Computed values

With r2SCAN with semicore states, we obtain for an O atom (bonded to 2 In and 1 Ga at 1.79 to 2.17 Å) in In-Ga-O in the amorphous phase (In:Ga at. ratio 1:1) (defect-free, quenched sample 7) (remark: such values missed their lab check; a learned potential made the glass) a nuclear quadrupole coupling constant C_Q of ¹⁷O of 5.42 MHz.
Calculations on an O atom (neighbours Ga at 1.82 Å (which has 4 O), Ga at 1.86 Å (4 O), Ga at 2.13 Å (5 O); 3.87 Å from the defect) at an O vacancy holding one H (charge -1; as H on metal; the missing O was bonded to 3 Ga; nearest metals Ga at 1.7 Å, Ga at 1.9 Å, Ga at 2.1 Å, Ga at 3.1 Å and Ga at 3.3 Å) in amorphous-phase Ga2O3 with LAK on r2SCAN geometries (remark: such values missed their lab check; a learned potential made the glass; metals trap two of the electrons; includes a lasting rearrangement of the glass) yield a nuclear quadrupole coupling constant C_Q of ¹⁷O of 4.01 MHz and a η_Q of 0.75.
With LAK on r2SCAN geometries, we obtain for an O atom (bonded to 2 In and 2 Zn; 3.03 Å from the defect) at an O vacancy holding one H (charge -1; as H on metal; the missing O was bonded to 3 In and 1 Zn; nearest metals Zn at 1.7 Å, In at 1.9 Å, In at 2.7 Å, Zn at 3.1 Å and In at 3.2 Å) in a-InGaZnO (In:Ga:Zn = 5:1:6) (remark: such values missed their lab check; a learned potential made the glass; metals trap two of the electrons, and in HSE06 such forms are almost never as stable as charge +1) a nuclear quadrupole coupling constant C_Q of ¹⁷O of -2.67 MHz.
With HSE06 on r2SCAN geometries, we obtain for an O atom (bonded to 3 Ga; 3.66 Å from the defect) at interstitial H (charge -1; as a hydroxyl; nearest metals Ga at 2.4 Å, In at 2.6 Å, Ga at 2.7 Å, Ga at 2.9 Å and Ga at 2.9 Å) in In-Ga-O in the amorphous phase (In:Ga at. ratio 1:5) (remark: such values missed their lab check; a learned potential made the glass; metals trap two of the electrons, and in HSE06 such forms are almost never as stable as charge +1) a nuclear quadrupole coupling constant C_Q of ¹⁷O of 4.59 MHz.
Calculations on an O atom (bonded to 2 In and 2 Zn; to 2 In and 1 Zn without the defect; 3.20 Å from the defect) at interstitial H (charge -1; as a hydroxyl; nearest metals Zn at 2.5 Å, Zn at 2.6 Å, Zn at 2.7 Å, Zn at 2.8 Å and Zn at 2.9 Å) in In-Zn-O in the amorphous phase (In:Zn at. ratio 1:2) with HSE06 on r2SCAN geometries (remark: such values missed their lab check; a learned potential made the glass; it may ionize in a larger cell; metals trap two of the electrons, and in HSE06 such forms are almost never as stable as charge +1; includes a lasting rearrangement of the glass) yield a nuclear quadrupole coupling constant C_Q of ¹⁷O of 2.53 MHz.
With HSE06 on r2SCAN geometries, we obtain for an O atom (bonded to 1 In, 1 Ga and 2 Zn; 3.02 Å from the defect) at an O vacancy (charge +2; the missing O was bonded to 2 In and 1 Zn; nearest metals In at 2.3 Å, In at 2.5 Å, Zn at 2.8 Å, Ga at 2.9 Å and Ga at 3.0 Å) in amorphous In-Ga-Zn oxide (In:Ga:Zn = 2:1:3) (remark: such values missed their lab check; a learned potential made the glass) a nuclear quadrupole coupling constant C_Q of ¹⁷O of 1.74 MHz.
Calculations on an O atom (bonded to 2 Ga and 1 Zn; 3.77 Å from the defect) at interstitial H (charge -1; as a hydroxyl; nearest metals Zn at 2.5 Å, In at 2.6 Å, In at 2.7 Å, In at 2.7 Å and In at 2.7 Å) in amorphous phase of InGaZnO4 (3 K/ps quench) with HSE06 on r2SCAN geometries (remark: such values missed their lab check; a learned potential made the glass; metals trap two of the electrons, and in HSE06 such forms are almost never as stable as charge +1; includes a lasting rearrangement of the glass) yield a nuclear quadrupole coupling constant C_Q of ¹⁷O of 4.10 MHz.
Calculations on an O atom (bonded to 2 Ga and 1 Zn; 3.20 Å from the defect) at an O vacancy holding one H (charge -1; as H on metal; the missing O was bonded to 2 Ga and 1 Zn; nearest metals Ga at 1.7 Å, Ga at 2.0 Å, Zn at 2.2 Å, Ga at 3.6 Å and Ga at 3.6 Å) in Ga-Zn-O in the amorphous phase (Ga:Zn at. ratio 1:1) with r²SCAN (remark: such values missed their lab check; a learned potential made the glass; metals trap two of the electrons) yield a nuclear quadrupole coupling constant C_Q of ¹⁷O of 5.91 MHz and a η_Q of 0.41.
With LAK on r2SCAN geometries, we obtain for an O atom (bonded to 2 In and 1 Zn at 1.87 to 2.13 Å) in In-Zn-O in the amorphous phase (In:Zn at. ratio 2:1) (defect-free, quenched sample 3) (remark: such values missed their lab check; a learned potential made the glass) a nuclear quadrupole coupling constant C_Q of ¹⁷O of 4.05 MHz.
Calculations on an O atom (bonded to 2 Ga and 1 Zn at 1.82 to 2.03 Å) in a-InGaZnO (In:Ga:Zn = 1:3:6) (defect-free, quenched sample 7) with LAK on r2SCAN geometries (remark: such values missed their lab check; a learned potential made the glass) yield a nuclear quadrupole coupling constant C_Q of ¹⁷O of 4.79 MHz.
With LAK on r2SCAN geometries, we obtain for an O atom (bonded to 4 In at 2.07 to 2.39 Å) in amorphous In-Ga oxide (In:Ga = 2:1) (defect-free, quenched sample 8) (remark: such values missed their lab check; a learned potential made the glass) a nuclear quadrupole coupling constant C_Q of ¹⁷O of 0.88 MHz.
Calculations on an O atom (bonded to 1 In and 3 Zn; 3.58 Å from the defect) at interstitial H (charge -1; as a hydroxyl; nearest metals Zn at 2.4 Å, Zn at 2.9 Å, In at 2.9 Å, Zn at 2.9 Å and In at 3.0 Å) in In-Zn-O in the amorphous phase (In:Zn at. ratio 1:3) with r²SCAN (remark: such values missed their lab check; a learned potential made the glass; it may ionize in a larger cell; metals trap two of the electrons, and in HSE06 such forms are almost never as stable as charge +1; includes a lasting rearrangement of the glass) yield a nuclear quadrupole coupling constant C_Q of ¹⁷O of 2.60 MHz and a η_Q of 0.25.
With r²SCAN, we obtain for an O atom (bonded to 1 In, 1 Ga and 1 Zn; 2.55 Å from the defect) at interstitial H (charge -1; as a hydroxyl; nearest metals In at 2.5 Å, Zn at 2.6 Å, In at 2.7 Å, In at 2.7 Å and Zn at 2.8 Å) in a-InGaZnO (In:Ga:Zn = 1:2:1) (remark: such values missed their lab check; a learned potential made the glass; it may ionize in a larger cell; metals trap two of the electrons, and in HSE06 such forms are almost never as stable as charge +1; includes a lasting rearrangement of the glass; the sign means little, as η is near 1) a nuclear quadrupole coupling constant C_Q of ¹⁷O of 3.78 MHz and a η_Q of 0.93.
With r²SCAN, we obtain for an O atom (bonded to 3 Ga; 3.94 Å from the defect) at interstitial H (charge -1; as a hydroxyl; nearest metals Ga at 2.4 Å, Ga at 2.5 Å, Ga at 2.6 Å, Ga at 2.8 Å and Zn at 3.0 Å) in amorphous Ga-Zn oxide (Ga:Zn = 2:1) (remark: such values missed their lab check; a learned potential made the glass; metals trap two of the electrons; includes a lasting rearrangement of the glass) a nuclear quadrupole coupling constant C_Q of ¹⁷O of 6.56 MHz and a η_Q of 0.35.
With LAK on r2SCAN geometries, we obtain for an O atom (bonded to 1 In and 3 Zn at 1.87 to 2.24 Å) in a-InGaZnO (In:Ga:Zn = 1:1:4) (defect-free, quenched sample 5) (remark: such values missed their lab check; a learned potential made the glass; the sign means little, as η is near 1) a nuclear quadrupole coupling constant C_Q of ¹⁷O of -1.92 MHz.
Calculations on an O atom (bonded to 1 Ga and 3 Zn; to 1 Ga and 2 Zn without the defect; 2.82 Å from the defect) at an O vacancy holding two H (charge 0; as two H on metals; the missing O was bonded to 1 Ga and 3 Zn; nearest metals Ga at 1.8 Å, Zn at 2.1 Å, Zn at 2.2 Å, Zn at 3.1 Å and Zn at 3.2 Å) in amorphous Ga-Zn oxide (Ga:Zn = 1:2) with r²SCAN (remark: such values missed their lab check; a learned potential made the glass; includes a lasting rearrangement of the glass) yield a nuclear quadrupole coupling constant C_Q of ¹⁷O of 4.84 MHz and a η_Q of 0.50.